Calculated properties

hydroxylated monoclinic HfO2(-111) surface (2.3 terminal OH/nm², 2.3 bridging OH/nm²), intact adsorbed SiCl2, coverage 0.76 per nm²
functional: r2SCAN on r2SCAN+rVV10 geometries
remark: at best metastable, as a reacted form is lower
shift of the vacuum level by the adsorbate (relative to the adsorbate-free surface): 0.74 eV

the reaction Al(CH3)2Cl* → Al(CH3)Cl* + CH3* on Al/Ir-terminated IrAl(110) precovered with 9.8 F per nm², 1.02 nm² cell
functional: rev-vdW-DF2
remark: the layer has a lower arrangement that the search missed; the barrier may be too high, as the path starts above the reactants' lowest state; the saddle has no imaginary mode on a rigid slab; the surface itself rearranges; the layer rearranges into a higher form than its reference, and a lower one may exist; the search may have missed a lower arrangement of the layer; may include a further rebuilding of the surface; an earlier saddle may be higher; further bonds break past the saddle
Al-C distance in the transition state (breaking bond): 3.17 Å
net Bader charge on the adsorbate in the transition state: 0.74 e
zero-point correction to the forward barrier: -0.07 eV

O2 on As-dimer-terminated GaAs(100)-(2×2) with an H coverage of one per dimer, coverage 0.78 per nm², intact
functional: rev-vdW-DF2//r2SCAN+rVV10
remark: not checked against measurements; a bond of the surface opens
adsorption energy (negative if bound): -1.32 eV

W2C (P-31m), O(i) migration, at the highest saddle for diffusion within the (001) plane, O next to 6 W and 2 C
functional: r2SCAN meta-GGA
shortest O-W distance: 2.04 Å
shortest O-C distance: 2.49 Å
distance of O from the nearest ideal W site: 1.80 Å
length of O's hop: 0.99 Å

alpha-Al2O3 (R-3c), Pt at the Al position, charge +2, spin 1/2, about C1 symmetry, nucleus: Pt with 6 O at 1.90 to 1.98 Å, part of the defect and with the most spin
functional: r2SCAN on HSE06 geometries
net spin on the atom (in its Voronoi cell): 0.335 electrons

ordered Hf0.5Zr0.5O2 (Pc), Ga–Ta complex (Ga(Hf)–Ta(Hf)), polar orthorhombic phase, Hf and Zr in alternate (001) planes, charge -1, spin 1/2, about C1 symmetry, nucleus: Ta with 7 O at 1.98 to 2.33 Å, part of the defect and with the most spin
functional: PBEsol on HSE06 geometries
net spin on the atom (in its Voronoi cell): 0.542 electrons

protolytic elimination of HCl from GeCl3F + HF to form GeCl2F2 in the gas phase
functional: r2SCAN-D4//ωB97X-D3(BJ)
reaction enthalpy at 298 K: 0.4 kJ/mol

adsorbate-free AlN(10-10), ordered monolayer of the sulfonic acid C10H5F17O3S (R-SO3H → RSO3* + H*, R = 1H,1H,2H,2H-perfluorodecyl, H* on a surface anion), 2.16 molecules per nm², 1 per cell
functional: BEEF-vdW on rev-vdW-DF2 geometries
remark: this kind of calculation missed its lab check; such changes were mostly too negative
change in work function on coating (the step in the vacuum level, with no band bending): -0.41 eV